DFT results

a-In-Zn-O (cation ratio In:Zn = 5:1), In atom (bonded to 5 O at 2.10 to 2.15 Å), defect-free, quenched sample 6 by r2SCAN with semicore states (remark: such values missed their lab check, which had only other elements; a learned potential made the glass) => ¹¹⁵In nuclear quadrupole coupling constant (C_Q) 245 MHz
a-In-Zn-O (cation ratio In:Zn = 2:1), In atom (bonded to 6 O; 3.89 Å from the defect) at an O vacancy holding two H (charge 0; as two H on metals; the missing O was bonded to 4 In; nearest metals In at 2.1 Å, In at 2.3 Å, In at 2.4 Å, In at 2.8 Å and Zn at 3.7 Å) by DFT (r2SCAN) (remark: such values missed their lab check, which had only other elements; a learned potential made the glass) => ¹¹⁵In nuclear quadrupole coupling constant (C_Q) 91 MHz, quadrupolar asymmetry parameter ηQ 0.74
a-In-Ga-O (cation ratio In:Ga = 2:1), In atom (bonded to 6 O at 2.07 to 2.26 Å), defect-free, quenched sample 7 by r2SCAN with semicore states (remark: such values missed their lab check, which had only other elements; a learned potential made the glass; the sign means little, as η is near 1) => ¹¹⁵In nuclear quadrupole coupling constant (C_Q) 163 MHz